Computed values

Calculations on TaSi3C4 (space group P3m1) with GGA-PBE yield a mean density of states in a window of roughly ±0.4 eV centred on EF of 0.225 states/eV per atom.